First-principles data

trigonal Ru9MoTi2 (space group P-3m1, No. 164) by r2SCAN => atomic volume 14.0 Å³/atom
rhombohedral Ga2Hf5C3 (space group R-3m, No. 166), at 4 GPa by PET-OMAD-S (machine-learned potential) => atomic volume 14.8 Å³/atom
cubic InAg2Lu (space group Fm-3m, No. 225) by r2SCAN-L => atomic volume 20.5 Å³/atom
rhombohedral GaAl2Lu2N5 (space group R-3m, No. 166) by r2SCAN => atomic volume 10.5 Å³/atom
tetragonal Au3CuAg4As4 (space group I-42m, No. 121) by MACE-MPA-0 (machine-learned potential) => atomic volume 19.1 Å³/atom
tetragonal GaInLi2Se4 (space group I-4, No. 82) by PBEsol => atomic volume 24.4 Å³/atom
La2PtSe (space group R-3m) by PBEsol => atomic volume 27.4 Å³/atom
Ag2ZnSiSe4 (space group I-4) by r2SCAN => atomic volume 24.1 Å³/atom
tetragonal IrLaP (space group I4_1md, No. 109) by r2SCAN => atomic volume 20.6 Å³/atom
Ca2ScWO6 (space group C2/m) by r2SCAN+D3(BJ)-ATM => atomic volume 12.1 Å³/atom
triclinic Sn2Ba4SeS7 (space group P1, No. 1) by PBEsol => atomic volume 29.3 Å³/atom
tetragonal Cs2SeCl4Br2 (space group I4/mmm, No. 139), +3% biaxial strain in the (001) plane by PBEsol => atomic volume 32.2 Å³/atom
monoclinic GaB3Sb2As2 (space group Cm, No. 8), +1% uniaxial strain along [010] by r2SCAN => atomic volume 18.2 Å³/atom
monoclinic AuGeAs2 (space group C2/m, No. 12), at 5 GPa by r2SCAN-L => atomic volume 19.4 Å³/atom
hexagonal Ta4Sr2Ca3Ba3O18 (space group P-6, No. 174) by MACE-MPA-0 (machine-learned potential) => atomic volume 16.2 Å³/atom
monoclinic ZrHf2SSe5 (space group Cm, No. 8) by HSE06+D3(BJ) => atomic volume 23.3 Å³/atom
monoclinic AgMo3 (space group P2/m, No. 10) by PBEsol => atomic volume 15.6 Å³/atom
Zr2GaN (space group R3m) by vdW-DF3-opt2 => atomic volume 16.0 Å³/atom
alpha-KrF2, at 2 GPa by SevenNet-0+D3(BJ) (machine-learned potential) => atomic volume 17.5 Å³/atom
tetragonal AlInZr2 (space group P4/mmm, No. 123) by r2SCAN+SOC => atomic volume 20.6 Å³/atom
monoclinic InAlGaB2N5 (space group Cm, No. 8), -0.8% biaxial strain in the (001) plane by PET-OMat-S (machine-learned potential) => atomic volume 9.5 Å³/atom
rhombohedral Ti3N4 (space group R-3m, No. 166) by r2SCAN+SOC => atomic volume 9.9 Å³/atom
orthorhombic VTi2Si3 (space group Amm2, No. 38), at 4 GPa by r2SCAN => atomic volume 13.5 Å³/atom
trigonal Sn4CGe3 (space group P3m1, No. 156) by GFN1-xTB (tight binding) => atomic volume 24.0 Å³/atom